Computed values

| Formula | Symmetry | Case | Functional | Result |
|---|---|---|---|---|
| GaAl$_{3}$N$_{4}$ | P$\bar{4}$3m, No. 215 | - | GGA-PBE | volume 11 Å³/atom |
| C11b CuHf$_{2}$ | - | neutral oxygen at an interstitial site, supercell of 27 atoms | GGA-PBE | density of states within about 0.4 eV of the Fermi level 0.556 states/eV per atom |
| InSc$_{3}$N$_{4}$ | C2/m, No. 12 | - | PET-OMat-S+D3(BJ) (machine-learned potential) | volume 12 Å³/atom |
| PdPtTe$_{2}$S$_{2}$ | Pm, No. 6 | - | PBE+D3(BJ) | lattice constant a 4.719 Å; lattice constant b 3.827 Å; lattice constant c 6.642 Å |